{"formula": "zinc-blende InP", "sg": "F-43m", "case": "Mg on In's site next to interstitial H, charge 0, atom: P with 1 Mg at 2.45 Å and 3 In at 2.54 to 2.55 Å, 2.4 Å from the defect", "xc": "PBEsol ΔSCF on r2SCAN geometries", "remark": "such values missed their lab check, which had only other elements; one k-point can split like atoms by about 0.3 eV", "P 2p core-electron binding energy shift (ΔCEBE) relative to the pristine lattice [eV]": -0.28}